Computed values

With r2SCAN+SOC, we obtain for the (101) surface of MgHf2Ir3 (P4/mmm) (15.0 Å film) a vacuum work function of 3.64 eV.

Calculations on the (101) Zn2RuSc2 surface (I4/mmm, no. 139) (t_film = 9.4 Å) with r2SCAN+SOC yield a vacuum work function of 3.21 eV.

With r2SCAN meta-GGA, we obtain for the (101) surface of Ba2CaCu2ZnO6 (P4/mmm) (3.7 Å film) a vacuum work function of 3.71 eV.

With r2SCAN meta-GGA, we obtain for a thin (110)-oriented layer of AgPdSr2 (thickness ~13 Å, Cu replacing the outermost Ag atoms) a vacuum work function of 2.42 eV.

With r2SCAN meta-GGA, we obtain for the (100) surface of Y5Bi4Se (I4/m) (4.8 Å film) a vacuum work function of 3.61 eV.

With r2SCAN meta-GGA, we obtain for the (100) CuNi2 surface (C2/c, no. 15) (t_film = 9.5 Å) (remark: doubtful) a vacuum work function of 4.34 eV.

Calculations on the (110) Zr4Hf4Sc3 surface (Immm, no. 71) (t_film = 7.7 Å) with r2SCAN+SOC yield a vacuum work function of 4.20 eV.

With r2SCAN+D3(BJ), we obtain for the (100) V5Ti surface (Cmmm, no. 65) (t_film = 8.6 Å) a vacuum work function of 4.86 eV.

With DFT (PBEsol), we obtain for the (100) ScTe2 surface (Immm, no. 71) (t_film = 11.7 Å) a vacuum work function of 4.72 eV.

Calculations on the (10-10) Sn2In3NiY3 surface (P-62m, no. 189) (t_film = 6.5 Å) with vdW-DF2 yield a vacuum work function of 3.43 eV.

With HSE06+D3(BJ), we obtain for an atomically thin sheet of SnTaHfSe6 (Cm, no. 8) (1-layer-thick film) (remark: doubtful) a vacuum work function of 5.32 eV.

With DFT (PBEsol), we obtain for a thin (010)-oriented layer of SnIn2Au3 (slab thickness of about 8 Å, indexed in the ordered cell, In atoms nearest the surface replaced with Sb) a vacuum work function of 4.44 eV.